DFT results

an isolated pair of neutral Se and Lu atoms, lowest electronic state found, head-on collision, by centre-of-mass energy by scalar-relativistic PBE0 (remark: not checked against measurements) → r_min(E = 1 eV) 1.834 angstrom, r_min(E = 3 eV) 1.773 angstrom, r_min(E = 10 eV) 1.631 angstrom, r_min(E = 30 eV) 1.419 angstrom, r_min(E = 100 eV) 1.142 angstrom, r_min(E = 300 eV) 0.901 angstrom
free-standing (011) slab of monoclinic (P21/c) ZrO2 with 8 cation layers, adsorbate density 5 H2O/38 Å² on each face by r2SCAN+rVV10 (remark: not checked against measurements; some molecules are loosely bound and turn easily; sensitive to the arrangement of H; the k-mesh can miss a band edge) → electron affinity from the bulk CBM, averaged over both surfaces 1.71 eV
one Sb atom on substrate-free monolayer 1H-WSe2 with a W-centred vacancy complex that includes all six Se neighbours, three from each face by rev-vdW-DF2 on r2SCAN+rVV10 geometries (remark: the same calculation in r2SCAN+rVV10 missed its lab check; the empty opening is metastable) → depth of the deepest binding site below the free-atom energy (positive if bound) 6.44 eV, energy at the global minimum site vs. adatom on the pristine sheet -6.15 eV
product complex (PC) for the ligand exchange GaF3(g) + AlH(CH3)2(g) → GaHF2(g) + Al(CH3)2F(g), singlet spin state by r2SCAN-D4//ωB97X-D3(BJ) (remark: not checked against measurements) → enthalpy relative to the separated reactants at 298 K -328.4 kJ mol⁻¹
complex of an O vacancy with extra H and F near the SiO2/InGaZnO4 interface (both amorphous, model 2), within non-crystalline InGaZnO4, 2.3 Å from interface no. 1 by HSE06 hybrid DFT (remark: one site in one model; shallow levels aren't counted) → stable charge state across the a-InGaZnO4 band gap 2 e
wurtzite AlN doped with 16.7% Yb on the cation sites, fully relaxed, single Al40Yb8N48 SQS by r2SCAN meta-GGA → static relative permittivity εr normal to c at constant strain 8.70, c-axis static dielectric constant, strain-clamped 10.87
amorphous indium gallium zinc oxide with an atomic ratio of In:Ga:Zn = 5:1:6, Ga atom (bonded to 4 O; 3.65 Å from the defect) at an O vacancy (charge +2; the missing O was bonded to 2 In and 1 Zn; nearest metals Zn at 2.1 Å, In at 2.4 Å, In at 2.4 Å, Zn at 3.0 Å and In at 3.3 Å) by r2SCAN meta-GGA (remark: not checked against measurements; a learned potential made the glass; includes a lasting rearrangement of the glass; without the cell's charged background, about 0.2 eV higher per unit of positive charge; with the core hole its sign may differ) → initial-state ΔBE(Ga 1s) vs. the Ga mean in the defect-free film 0.09 eV, ΔEB(Ga 1s, initial state) with respect to the same site in the defect-free cell 0.26 eV
single Cr atom on suspended single-layer 1T-HfS2 with one V_S in the top face by r2SCAN+rVV10 (remark: this method missed its lab check) → depth of the deepest binding site below the free-atom energy (positive if bound) 2.55 eV, energy of the transition state for crossing the sheet, with the free atom as zero -0.48 eV, formation energy at the most stable site, referenced to bulk Cr 1.20 eV, transition-state energy for passing through the sheet, relative to bulk Cr 3.27 eV, energy at the global minimum site vs. adatom on the pristine sheet -0.16 eV, saddle-point energy for permeation through the sheet, relative to an adatom on the pristine sheet 1.92 eV
amorphous indium gallium zinc oxide with an atomic ratio of In:Ga:Zn = 3:2:1, O atom (bonded to 1 In, 1 Ga and 2 Zn at 1.94 to 2.17 Å), sample 1, generated by quenching, no defect introduced by r2SCAN meta-GGA (remark: such values missed their lab check; a learned potential made the glass; the sign means little, as η is near 1) → ¹⁷O quadrupole coupling constant (C_Q) 3.50 MHz, asymmetry parameter η of the electric field gradient tensor 0.97
bare CoSi2(111), ending in a Si-Co-Si trilayer, surface Co atom (bonded to 7 Si, and to O of the adsorbate; 0.5 Å below the adsorbate-free surface's top heavy atom) beside intact adsorbed OH, coverage 0.91 per nm² by r2SCAN+rVV10 → shortest Co–Si bond 2.29 angstrom, longest Co–Si bond length 2.38 angstrom, d(Co–O_ads) 2.13 angstrom
monoclinic HfO2, Hf-site Mo (MoHf), charge -2, spin 1, about C1 symmetry, nucleus: O with 3 Hf at 2.08 to 2.23 Å and 1 Mo at 2.29 Å, 2.29 Å from the atom with the most spin by HSE06 hybrid DFT (remark: this charge is never the stable one) → ¹⁷O isotropic hyperfine coupling constant -5.54 MHz, axial component of the ¹⁷O hyperfine tensor, (A∥ − A_iso)/2 -2.13 MHz, oxygen-17 quadrupole coupling constant (QCC) -1.47 MHz, ηQ 0.70, Voronoi spin population of the atom 0.023 electrons, atomic s spin population ρs (PAW sphere) 0.001 electrons
wurtzite Al0.75Sc0.25N doped with 16.7% Ga on the cation sites, (0001) film, +1% biaxial strain, one Al28Sc12Ga8N48 SQS by DFT-LDA (remark: the same calculation in r2SCAN+rVV10 missed its lab check) → electronic dielectric constant in the basal plane 5.36, ε∞,∥ 5.61
aqueous cleavage of the Ge-O bond of GeH3-OH by H2O2 (keeping its O-O bond), explicit solvation by 3 further H2O, 1 mol dm⁻³ etchant, by an associative mechanism by ωB97M-V/C-PCM//B3LYP-D4 (remark: this method missed its lab check) → ΔG of the reactant complex vs. separated reactants (25 °C) 19.4 kJ mol⁻¹, free energy of activation from the separated reactants to the first transition state at 25 °C (Ge–O bond formation with 4 hydrogen transfers) 94.6 kJ mol⁻¹, ΔGIM relative to the sum of the isolated reactants (adduct intermediate, T = 25 °C) 21.2 kJ mol⁻¹, ΔG(separated reactants → product complex) at 25 °C 24.3 kJ mol⁻¹
reaction H2O* + I* → HI* + OH* on Si-terminated tetragonal WSi2(112) by rev-vdW-DF2 (remark: not checked against measurements) → surface reaction energy ΔE, each adsorbate in its own cell 0.34 eV
diamond-cubic Ge (Fd-3m), N on Ge's site next to interstitial H, in its lowest form at each charge by HSE06 hybrid DFT (remark: unreliable, as a carrier is only weakly bound) → (0/-1) charge transition level above the VBM at -1.5% hydrostatic volume change 0.766 eV
SiHI adsorbate on IrSi(011) with Si termination, indexed with axes b < a < c by RPBE//rev-vdW-DF2 (remark: the same calculation in rev-vdW-DF2 missed its lab check) → reaction energy to form it from the gases SiH4, HI and H2 -1.73 eV
α-Al2O3 (R-3c), Fe on Al's site, net spin 4 μB at charge +1 and 5 μB at charge 0, in a metastable form at charge +1 by HISS + one-dimensional multiphonon theory with HSE06 coupling (remark: other routes probably dominate; such values missed their lab check badly, and real capture can be far faster) → direct multiphonon hole capture cross-section at 300 K, charge state 0 1.2e-18 cm²
gas-phase dissociative attachment (e + IrH(CO) → CO + IrH⁻) by CCSD(T)//ωB97X-D3(BJ) (remark: not checked against measurements) → thermochemical onset at 0 K 1.03 eV
CoCp2 adsorbed on bare Ru(0001), molecular adsorption, coverage 0.99 nm⁻² by r2SCAN+rVV10 → Q_Bader(adsorbate), net -0.06 e, ΔWF on adsorption -1.37 eV, absolute Hirshfeld spin moment of the adsorbate 1.15 Bohr magnetons
reaction producing In(OH)2(NH2)(H2O) plus InF(OH)2(H2O) from In(OH)2(NHInF(OH)(H2O))(H2O) and H2O in aqueous medium, pure water as a continuum only, non-dissociated solutes at 1 mol/L by DLPNO-CCSD(T)/CBS//B3LYP-D4 plus ωB97M-V/SMD solvation (remark: checked against only a few measurements) → free energy of reaction ΔGr (T = 25 °C) 5.0 kJ mol⁻¹
clean GaN(10-10) surface with one substitutional aluminum atom at the nearest like top-layer site not directly bonded to the reacting site, reaction NH3(g) → NH2* + H* (dissociative adsorption; NH2 goes to the Ga atom and H to the N atom) at two bonded surface atoms (bare Ga and bare N), 1.32 nm² slab cell by r2SCAN+rVV10 → Bader charge of reacting Ga (TS) 1.68 e, Bader charge of reacting H (TS) 0.50 e
argon–manganese neutral-atom pair in isolation, for the lowest-energy unrestricted determinant found by scalar-relativistic r2SCAN → ⟨S²⟩ at 1.8 Å 8.79, ⟨S²⟩ at 2 Å 8.80, ⟨S²⟩ at 2.2 Å 8.80, ⟨S²⟩ at 2.4 Å 8.79, ⟨S²⟩ at 2.6 Å 8.79, ⟨S²⟩ at 2.8 Å 8.78
Mo5As4 (I4/m), r2SCAN structure by r2SCAN + spin-orbit coupling + Boltzmann transport with a constant mean free path (remark: the same calculation in r2SCAN missed its lab check; a component's sign depends on the scattering that is assumed; so anisotropic that a polycrystal's value can lie far from the mean) → ordinary Hall coefficient for B ∥ a and ωcτ ≪ 1 at 295 K (RH < 0 for electrons) -2.46 ×10⁻¹⁰ m³/C, low-field ordinary Hall coefficient RH at 295 K for B ∥ c 4.40 ×10⁻¹⁰ m³/C, direction-averaged initial slope dρ_H/dB of the ordinary Hall resistivity at 295 K (negative if electron-like) -0.176 ×10⁻¹⁰ m³/C
Ni cluster with 4 atoms on Ag(111), non-reacted adsorption configuration by RPBE (remark: the same calculation in r2SCAN+rVV10 missed its lab check) → energy of the heaped or upright form less the flat-lying form -0.15 eV